{"formula": "La2MgPd3Si4", "sg": "P-4m2", "xc": "DFT-r2SCAN", "quadrupole coupling size (Mg) [MHz]": 3.18, "highest NQR line (Mg) [MHz]": 0.953}